Relaxed structures from a DFT study of the aqueous cleavage of the Si-Cl bond of Si(SiH3)3-Cl (a cluster model of silicon after a halogen's etch) by OH⁻; 1 further explicit water

They can include metastable forms and fragments. Learned potentials proposed many of the starting structures.

The reactants' complex (1 Cl, 12 H, 2 O and 4 Si atoms, charge -1, singlet), relaxed in B3LYP-D4 in a continuum of water:
19
pbc="F F F"
Si 0.144 1.661 -1.61
Si 0.611 -0.528 -0.902
Si -1.198 -1.994 -1.213
Si 1.634 -0.822 1.189
Cl 2.088 -1.201 -2.3
O 0.086 2.092 1.683
O -2.113 0.819 1.725
H -1.11 2.184 -1.02
H -0.017 1.601 -3.088
H 1.28 2.563 -1.298
H -1.751 -1.831 -2.582
H -2.264 -1.715 -0.217
H -0.728 -3.395 -1.045
H 2.309 -2.149 1.149
H 2.664 0.219 1.431
H 0.643 -0.835 2.291
H 0.512 1.922 2.534
H -0.797 1.535 1.708
H -1.992 -0.127 1.563

The products' complex (1 Cl, 12 H, 2 O and 4 Si atoms, charge -1, singlet), relaxed in B3LYP-D4 in a continuum of water:
19
pbc="F F F"
Si 0.24 0.646 -1.845
Si 0.062 0.505 0.497
Si -1.874 -0.74 0.994
Si -0.223 2.682 1.34
Cl 3.202 -1.536 -0.793
O 1.404 -0.173 1.22
O 0.759 -3.503 -0.948
H 1.474 1.356 -2.274
H -0.931 1.436 -2.321
H 0.188 -0.682 -2.508
H -2.059 -0.893 2.463
H -1.803 -2.102 0.395
H -3.072 -0.051 0.442
H -1.466 3.276 0.779
H -0.34 2.671 2.824
H 0.923 3.558 0.974
H 2.036 -0.642 0.608
H -0.032 -2.943 -0.936
H 1.511 -2.866 -0.912
